Simulation summary

DFT (r2SCAN) predicts that Cl on P's site in GaAl3P4 [P-43m] (an ordered alloy) has a closest chlorine–aluminum distance, charge state +1 of 2.46 angstrom, a Cl dopant offset from the lattice site at q = +1 of 0.19 angstrom, a closest chlorine–aluminum distance, charge state 0 of 2.31 angstrom and a Cl dopant offset from the lattice site at q = 0 of 0.94 angstrom.